| Compound | Space group | Case | Method | Result |
|---|---|---|---|---|
| NbVTaTiO8 | Pmm2 | - | PBEsol | volume 17.8 Å³/atom |
| TiAl4GeO10 | Amm2 | neutral aluminum vacancy (V_{Al}) (site 2 of 2), 48-atom simulation cell, with respect to the elemental phases | HSE06 | formation energy 13.34 eV |